DFT results

- Ba2BiTaO6 [C2/m], +1% uniaxial strain along [100]: PBEsol longest O bond length in the first coordination shell 2.000 Å, mean transverse normal strain -0.290 %
- La4CoBiSb [Amm2], +3% uniaxial strain along [100]: PBEsol D(E) averaged from about 0.2 eV below to about 0.2 eV above EF 0.752 states/eV per atom, elastic strain energy 7.648 meV per atom, axial stress under uniaxial loading (tensile positive) 2.703 GPa